Nb2WAu2 intermetallic [I4/mmm]
functional: LDA
heat of formation: -0.2 eV atom⁻¹